DFT results

V₃Te₂ [I4/mmm], neutral v_V center (9-fold site), Te-rich environment, 25 atoms per supercell by SOGGA (remark: doubtful: it includes the strain energy of another functional's geometry) => defect formation energy 1.55 eV
SnSTe [C2], neutral S vacancy (site 2 of 2), 24-atom cell, from the pure elements by PET-OMAD-S (machine-learned potential) => defect formation energy 0.74 eV